Simulation summary

compound	symmetry	case	method	remark	N↑ − N↓ in the atom's Voronoi cell [electrons]
Si	-	Pd_Si center, charge -1, spin 1/2, about C1 symmetry, nucleus: Si with 4 Si at 2.34 to 2.36 Å, 3.88 Å from the atom with the most spin	r²SCAN on HSE06 geometries	not the lowest state that a search found; the ground state is unsure	0.038
beta-SiC	-	C_i center, 3C polytype, charge +1, spin 1/2, about D2 symmetry, nucleus: Si with 4 C at 1.87 to 1.89 Å, 7.35 Å from the atom with the most spin, mean of 4 alike	DD-PBE0 on HSE06 geometries	-	0.002
β-Si3N4	P63/m, #176	H_i–Si_N complex, charge -1, spin 1/2, on the N site with 3 Si at a mean 1.74 Å, about C1 symmetry, nucleus: Si with 4 N at 1.70 to 1.74 Å, 4.05 Å from the atom with the most spin	PBEsol on HSE06 geometries	this charge is never the stable one	0.006
polar orthorhombic HfO2	Pca21, #29	O_i center, charge -1, spin 1/2, about C1 symmetry, nucleus: Hf with 8 O at 2.05 to 2.32 Å, 4.31 Å from the atom with the most spin	PBEsol on HSE06 geometries	this charge is never the stable one; the electron may be partly the host's own	0.022